DFT results

Crystal & Symmetry & System & Functional & Remark & Theoretical bandgap energy [eV] & expt. \\
\hline
NiRaBr$_{6}$ & No. 166 & lattice fixed to that of RaPdBr$_{6}$ & DFT-HSE06 & doubtful & 0.81 & - \\
W$_{2}$TiN$_{3}$ & No. 186 & lattice fixed to that of TiNb$_{2}$N$_{3}$ & HSE12+SOC & - & 0.00 & - \\
rock-salt CaO & Fm-3m & - & DFT (LDA) & - & 3.48 & band gap = 6.9 eV (direct, optical) \\
AuAsO$_{2}$ & No. 11 & ε$_{biax}$ = -0.8% in the (001) plane & DFT-r2SCAN & doubtful: this method may have relaxed the cell to another structure than the given one & 1.33 & - \\
zinc-blende cadmium selenide & No. 216 & (110) in-plane biaxial strain of +2%, no out-of-plane cell relaxation & DFT-HSE06 & - & 1.35 & unstrained CdSe (sphalerite, F-43m): band gap = 1.7 eV (300 K, direct) \\
Be$_{2}$Li$_{3}$NaS$_{4}$ & No. 8 & pressure: 2 GPa & DFT (LDA) & - & 3.92 & - \\
Sr2CN2BrI & Cm & - & DFT-HSE06 & - & 5.09 & - \\
BiAuTe$_{2}$ & No. 166 & - & DFT-HSE06 & - & 0.00 & - \\
NiFeHfSi$_{2}$ & No. 119 & - & PBEsol+DMFT & - & 0.00 & - \\
Pb$_{2}$CdSSe$_{2}$ & No. 36 & - & DD-r2SCANH & - & 1.70 & - \\
VW$_{3}$ & No. 65 & - & r2SCAN-L & - & 0.00 & - \\
zinc-blende gallium nitride & - & ε$_{biax}$ = +1.2% in the (110) plane & DFT-HSE06 & - & 2.83 & unstrained GaN (zincblende, F-43m): band gap = 3.3 eV (0 K, direct) \\
CuAuHf$_{2}$ & No. 123 & - & LDA+SOC & - & 0.00 & - \\
Al$_{2}$B$_{4}$AsP$_{3}$Sb$_{2}$ & No. 8 & - & DFT-HSE06 & - & 1.08 & - \\
Sn$_{2}$CdSe$_{2}$Te & No. 156 & (0001) in-plane biaxial strain of +3%, no out-of-plane cell relaxation & DFT-HSE06 & - & 0.48 & - \\
SnMgBr$_{6}$ & No. 148 & - & HISS+SOC & - & 2.72 & - \\
Hf2CuSn & P4/mmm & - & LAK & - & 0.00 & - \\
Be2Hg2Zn3Te7 & R3m & - & PBEsol0+SOC & - & 1.76 & - \\
ordered Sc$_{0.5}$Al$_{0.5}$N & No. 160 & pressure: 16 GPa & DFT-HSE06 & - & 4.26 & - \\
Co$_{2}$TiGe & No. 225 & - & DFT (LDA) & - & 0.00 & - \\
ruthenium diselenide & No. 58 & - & GLLB-SC & - & 1.17 & RuSe2 (Pa-3): band gap = 0.9 eV \\
MoW$_{3}$GeSi$_{7}$ & No. 99 & - & DFT-HSE06 & - & 0.00 & - \\
PtCs$_{2}$F$_{4}$Cl$_{2}$ & No. 139 & uniaxial strain ∥ [001]: -2% & MN12-SX & - & 3.78 & - \\
tantalum pentoxide & No. 65 & (001) in-plane biaxial strain of +2%, no out-of-plane cell relaxation & rMGGAC & - & 2.71 & unstrained Ta2O5 (phase not stated): band gap = 4.0 eV \\